We ran rVV10 on a 2D form of Mo3S2Se3Te [Cm] (1L nanosheet) (remark: doubtful) and found that its electron affinity is 3.75 eV.
When a (100)-oriented surface of MoCa2N3 [P-1] (9.8 Å thick film) is calculated with DFT-r2SCAN, the electron affinity is 1.73 eV.
We ran DFT-PBEsol on a (010)-oriented surface of CsClF2 [C2/m] (12.1 Å thick film) and found that its electron affinity is 2.76 eV.
When the (110) surface of HgZnSe2 [I-42d] (10.4 Å film) is calculated with HLE16, the electron affinity is 5.33 eV.